* Lu₂HfN₃ (P3̄m1), same cell size and shape as Y₂HfN₃: PET-OMat-S (machine-learned potential) lowest ω_opt(Γ) (< 0 if imaginary) 85.84 1/cm
* CdZn₃O₄ (R3m), (112̄0)-plane biaxial strain: -2.4%: r2SCAN meta-GGA lowest ω_opt(Γ) (< 0 if imaginary) 33.73 1/cm